DFT results

Within DFT-r2SCAN, an interstitial N atom at the (210) boundary of a Σ5 [001] symmetric tilt bicrystal of CsCl-type RuAl (with 0.84 solute atoms per square nanometre) is found to have a nearest-neighbour N–Al spacing (minimum) of 1.87 Å, a nearest-neighbour N–Ru spacing (minimum) of 2.08 Å and a grain boundary expansion relative to the clean boundary, measured along the boundary normal of 0.06 Å.